First-principles data

With r2SCAN meta-GGA, we obtain for a Si dangling bond (backed by three Si) with added H near the interface of nitrided SiO2 on Si(001) (1.4 Å into the Si from interface 1) (remark: one site in one model; this method missed its lab check) a length of the Si-H bond, charge 0 of 1.487 angstrom, a silicon–hydrogen harmonic stretching wavenumber, charge state 0 of 2196 cm-1, an anharmonic Si–H stretching frequency, charge state 0 of 2129 cm-1, a harmonic Si–²H stretching frequency, charge state 0 of 1580 cm-1 and an anharmonic Si-D LVM wavenumber, q = 0 of 1545 cm-1.
With r²SCAN-D4//ωB97X-D3(BJ), we obtain for the gas-phase ion-pair formation e⁻ + BMe(AsH3) → B(AsH3)⁺ + CH3⁻ + e⁻ (remark: not checked against measurements; a ground state's spin is unsure) a thermodynamic threshold (T = 0 K) of 10.62 eV.
Calculations on the reaction H* + H* → H2(g) (recombinative desorption) with one atom from each of two neighbouring top atoms that aren't dimerised (SiH-H and SiH-H) on H-terminated Si(001)-(2×1) under +1.5% biaxial strain (2.44 nm² cell) with RPBE//r²SCAN+rVV10 (remark: r2SCAN+rVV10 missed its lab check on barriers; a lower path may exist) yield a ΔE‡ of 2.60 eV and a reverse activation energy from the adsorbed products of 2.65 eV.
With HSE06 hybrid DFT, we obtain for F_i in a-In-Ga-O (In:Ga = 2:1) (mean over 5 sites with 3 In around the defect's anion, Fermi level at the conduction band minimum, against ½F2) (remark: a learned potential made the glass; not checked against measurements) a defect formation energy E^f[X^q] for q = -1 of -2.97 eV.
Calculations on an In atom (neighbours O at 2.05, 2.09, 2.15 and 2.40 Å; nearest metal Ga at 2.89 Å; 1.83 Å from the defect) at an O vacancy (charge +1; the missing O was bonded to 1 In and 2 Ga; nearest metals Ga at 1.7 Å, In at 1.8 Å, Ga at 2.5 Å, Zn at 3.4 Å and In at 3.4 Å) in amorphous InGaZnO4 of low density (5.53 g/cm³) with LAK on r²SCAN geometries (remark: a learned potential made the glass; this form is never the stable one in HSE06) yield a site-projected s spin magnetisation (PAW sphere) of 0.039 electrons, a p component of the local spin magnetization in the PAW sphere of 0.052 electrons and a d component of the site-projected spin magnetisation (PAW sphere) of 0.018 electrons.
Calculations on CH3CH2C* dissociation to CH3CHC* and H* on the Mo/N termination of β-Mo2N(001) with harmonic transition-state theory on optB88-vdW//rev-vdW-DF2 (remark: the same calculation in rev-vdW-DF2 missed its lab check on barriers) yield a log10 k_f(200 °C) in s⁻¹ of 10.3, a log10 k_f(300 °C) in s⁻¹ of 10.8, a log10 k_f(400 °C) in s⁻¹ of 11.2 and a lg(k_rev/s⁻¹) at 300 °C, site-normalised, unit coverages of 8.1.
Calculations on an In atom (neighbours O at 2.09, 2.12, 2.19, 2.19, 2.25 and 2.29 Å; nearest metal Ga at 2.77 Å; 2.64 Å from the defect) at interstitial H (charge 0; as H on metal; nearest metals Zn at 1.7 Å, In at 2.6 Å, In at 2.7 Å, Zn at 3.0 Å and Ga at 3.0 Å) in amorphous 3:1:2 indium-gallium-zinc oxide with LAK on r²SCAN geometries (remark: a learned potential made the glass; the structure isn't a minimum in HSE06; the isotropic part lacks core polarization; this form is never the stable one in HSE06) yield an isotropic hyperfine constant A_iso of ¹¹⁵In of -73.2 MHz, a ¹¹⁵In hyperfine coupling tensor principal component (smallest in magnitude) of -70.9 MHz, a principal hyperfine parameter A_ii of ¹¹⁵In (second largest in magnitude) of -72.2 MHz and a strongest principal hyperfine coupling to the indium-115 nucleus of -76.5 MHz.
Calculations on W substituting for Al in ordered In0.125Al0.875N [Cm] (an ordered alloy, on the 4b site with 4 N neighbours at a mean 1.90 Å) with r²SCAN with HSE06 band edges yield an upper limit of the stable charge-state range of 3 e.
With r2SCAN meta-GGA, we obtain for ZrO2 + 12.5 at.% Si (cation basis), orthorhombic Pbca, antipolar (stress-free, one quasi-random Zr28Si4O64 cell) (remark: not checked against measurements) a computed E_g (counting any defect levels) of 3.9 eV.
With r²SCAN on PBEsol geometries, we obtain for interstitial helium atom at the 1/2⟨111⟩ screw dislocation in tungsten [Im-3m] (Burgers vector 1/2⟨111⟩, line along ⟨111⟩, one defect per 8.2 Å of line) (remark: this method missed its lab check) a binding energy to the dislocation (positive = attractive) of 1.34 eV.
Calculations on the reaction Al(Cp)* → Al* + (Cp)* on Al-terminated Al3Ta(110) with RPBE//rev-vdW-DF2 yield an intrinsic activation energy of the surface step, from the adsorbed reactant of 0.33 eV and a saddle-point energy with respect to the gaseous reactant of -0.27 eV.
Calculations on the aqueous-phase ligand exchange between [BF2(OH)(H2O)] and HF yielding [BF3(H2O)] + H2O with r²SCAN-D4/SMD//B3LYP-D4 with no outer waters (remark: not checked against measurements, and ωB97M-V/SMD's mean absolute error on binding constants is 8.1 log units) yield a log_10 K (25 °C) of 5.8.
Calculations on TiO2 in the rutile structure with Er on 1 of the Ti sites and H on 1 of the interstitial sites in 8 formula units (lowest arrangement found, stress-free, space group P1) with DFT (PBEsol) (remark: not checked against measurements) yield a lowest Γ-point optical phonon frequency (25-atom cell, no LO-TO splitting) of 46 cm-1 and a frequency of the highest zone-center optical mode (25 atoms per cell, no LO/TO splitting) of 3289 cm-1.
With PBEsol ΔSCF on r²SCAN+rVV10 geometries, we obtain for a surface Ru atom (bonded to 9 Ru, and to C and Ga of the adsorbate; 0.1 Å above the adsorbate-free surface's top heavy atom; one of 3 alike) beside intact adsorbed GaMe3 on bare Ru(0001) (coverage 0.99 per nm²) (remark: its lab check passed, but had no case like this; at best metastable, as a reacted form is lower) a BE(Ru 3d5/2) relative to the Fermi edge with single-line experimental calibration of 279.74 eV and a Ru 3d5/2 core-level shift with respect to the substrate line of -0.25 eV.
Calculations on Ag impurity at the bcc-Mo Σ13(510)[001] STGB (substituting for Mo 3.0 Å from the boundary plane, one solute atom per 0.76 nm²) with r2SCAN meta-GGA (remark: this method missed its lab check) yield a segregation energy relative to a substitutional site in bulk Mo (negative = favorable segregation) of -0.16 eV.
Calculations on the gas-phase reaction AlMe3(NHMe2) → AlMe3 + HNMe2 with r²SCAN-D4//PBE0-D3(BJ) (remark: this method missed its lab check) yield a bond dissociation enthalpy at 298 K of 117.0 kJ/mol.
With PBE0-D3(BJ)//ωB97X-D3(BJ), we obtain for gaseous Pt(CO) (name: carbonylplatinum) an AIE of 9.17 eV.
Calculations on C2 adsorbed on Ni(111) with rev-vdW-DF2 yield a minimum adsorbate–surface C–Ni distance of 1.84 angstrom and a length of the C–C bond in the adsorbed state of 1.34 angstrom.
Calculations on the reaction HCl(g) → HCl(surface, split or whole) on hydroxylated monoclinic HfO2(001), with 7.6 bridging OH per nm², after adsorbing 0.9 HCl per nm² (1.05 nm² cell) with r²SCAN+rVV10 (remark: not checked against measurements) yield an average reaction energy from zero to this coverage of -1.68 eV.
With DFT-LDA, we obtain for wurtzite AlN with Ca on 4.17% of the cation sites and Hf on 4.17% of the cation sites (stress-free, one quasi-random Al44Ca2Hf2N48 cell) an ε_⊥(0) relative to c at fixed strain of 8.52 and a clamped static relative permittivity along the c axis of 10.54.
With r²SCAN with semicore states, we obtain for an O atom (bonded to 1 In and 2 Ga at 1.86 to 2.35 Å) in amorphous 2:1:2 indium-gallium-zinc oxide (defect-free, quenched sample 2) (remark: such values missed their lab check; a learned potential made the glass) a ¹⁷O C_Q of -2.84 MHz.
With r²SCAN ΔSCF, we obtain for a Ga atom (with a share of the trapped electrons; neighbours O at 1.85, 1.87 and 1.93 Å; nearest metal In at 2.70 Å; 1.64 Å from the defect) at an O vacancy (charge 0; the missing O was bonded to 2 In, 1 Ga and 1 Zn; nearest metals Ga at 1.6 Å, In at 1.8 Å, Zn at 2.3 Å, In at 2.7 Å and In at 3.5 Å) in amorphous 5:1:6 indium-gallium-zinc oxide (remark: not checked against measurements; a learned potential made the glass) a gallium 2p core-level binding energy minus its mean value in the film without defects of -0.49 eV.
With ωB97M-V//ωB97X-D3(BJ), we obtain for the Br⁻ + CrBr⁺ ion-pair channel of gas-phase CrBr2 under electron impact (remark: not checked against measurements) a thermodynamic threshold (T = 0 K) of 8.02 eV.
Calculations on Hf0.5Zr0.5O2 + 6.25 at.% Si (cation basis), orthorhombic Pbca, antipolar (clamped to the polar phase's (111) plane at -3% biaxial strain, in its own lowest orientation, one quasi-random Hf15Zr15Si2O64 cell) with r²SCAN+rVV10 (remark: not checked against measurements; the monoclinic phase is strongly distorted) yield an E_rel (reference: monoclinic film) of 46.7 meV per formula unit.
Calculations on 4H-SiC (P63mc) doped with aluminum to 1.0×10²¹ cm⁻³ (2.08% of the silicon sites) (periodic array of neutral dopants, site beside 4 C (hexagonal), at the undoped r2SCAN lattice, site symmetry 3m, no spin-orbit coupling) with TASK on r²SCAN geometries (remark: the same calculation in HSE06 missed its lab check; another form is close in energy, and other methods may prefer it) yield a rigid-band optical mass of the undoped host at the same hole density of 1.02 m0 and a bare plasma frequency ω_p of the pristine host under rigid-band p-type doping to the same carrier density of 1.17 eV.
With ωB97M-V//ωB97X-D3(BJ), we obtain for gaseous TaCl2Br (name: bromodichlorotantalum) (remark: not checked against measurements; a ground state's spin is unsure) a first vertical ionization energy of 7.75 eV, an AIE of 7.46 eV, a vertical electron affinity of 1.39 eV and an AEA of 1.53 eV.
With HSE06-D3(BJ)//r²SCAN+rVV10, we obtain for the reaction [C4H10O3P]* + Mo(CO)6 → [C4H10O3P]Mo(CO)5* + CO at a full inhibitor layer of butylphosphonic acid (bound by BuPO3H2 + OH* → PC4H10O3* + H2O; 3.4 per nm²), less one molecule per cell, on amorphous SiO2 film surface with an areal OH density of 4.1/nm² (1.45 nm² cell) (remark: not checked against measurements; one patch of a glass that a learned potential made; the slab has a lower form) an energy of the adsorbed products relative to the separated reactants of -0.16 eV.
Calculations on a surface N atom (bonded to 3 Al, and to Al of the adsorbate; 1.8 Å below the adsorbate-free surface's top heavy atom) beside the adsorbed product of the step N-H* + AlBr3 → N-AlBr2* + HBr on AlN(10-10) with 1 ML of NH2 on Al and 1 ML of H on N (1 ML = one per top-layer atom of that element) (coverage 1.08 per nm²) with HSE06 ΔSCF on r²SCAN+rVV10 geometries (remark: its lab check passed, but had no case like this; the product may have lower forms) yield a N 1s core-level binding energy (CLBE, from the surface's pre-adsorption vacuum level, aligned to one measured peak) of 400.83 eV and a N 1s core-level shift with respect to the substrate line of -0.11 eV.
With r²SCAN + a Boltzmann size-effect model, we obtain for Ca2MgPd2 [Immm] ((101) top surface, current in that plane and perpendicular to [11-1], single crystal with fully diffuse surfaces) (remark: not checked against measurements; its bulk resistivity comes from a calculation that missed its lab check) a ρ_film (5 nm, 295 K) of 20.3 uOhm cm, a ρ_film (10 nm, 295 K) of 14.3 uOhm cm and a ρ_film (20 nm, 295 K) of 10.9 uOhm cm.
With HSE06 hybrid DFT, we obtain for V_N near the SiO2/Si3N4 interface (0.3 Å into the amorphous Si3N4 from interface 2, at a site bonded to 3 Si, Fermi level at the VBM of amorphous Si3N4, against N2 molecules) (remark: one site in one model; not checked against measurements) an E^f (q = +1) of 0.70 eV, an E^f (q = 0) of 4.02 eV and an E^f (q = -1) of 6.08 eV.
Calculations on Al randomly substituted for Li in lithium aluminide [Fd-3m] (6.2 per 100 lattice sites, or 12% of the Li sites) with DFT (PBEsol) (remark: a cell changed shape, which a film might not allow) yield an RMS atomic displacement from lattice sites of 0.31 angstrom and a largest principal strain against the perfect crystal at equal volume (in any cell, uncertain by up to 2 points) of 8.3 %.
Calculations on the gas-phase reaction GeMe3(vinyl) → GeHMe3 + C2H2 with transition-state theory on ωB97M(2)//PBE0-D3(BJ) (remark: not checked against measurements) yield a log10 k∞ (s⁻¹) at 200 °C of -26.8, a log10 k∞ (s⁻¹) at 300 °C of -19.8 and a log10 k∞ (s⁻¹) at 400 °C of -14.8.